| Compound | Theory | Shear modulus [GPa] | Young's modulus [GPa] |
|---|---|---|---|
| CsCl-type TlLa | r2SCAN | 17 | 46 |